| Compound | System | Theory | Remark | Nuclear quadrupole coupling constant C_Q of ¹⁷O [MHz] |
|---|---|---|---|---|
| low-density non-crystalline InGaZnO4 (mass density 5.53 g/cm³) | O atom (bonded to 2 Ga and 1 Zn; 2.35 Å from the defect) at an O vacancy holding one H (charge -1; as H on metal; the missing O was bonded to 1 In and 2 Ga; nearest metals Ga at 1.6 Å, In at 2.1 Å, Ga at 2.5 Å, Zn at 3.4 Å and In at 3.5 Å) | LAK on r2SCAN geometries | such values missed their lab check; a learned potential made the glass; metals trap two of the electrons, and in HSE06 such forms are almost never as stable as charge +1; includes a lasting rearrangement of the glass | 4.60 |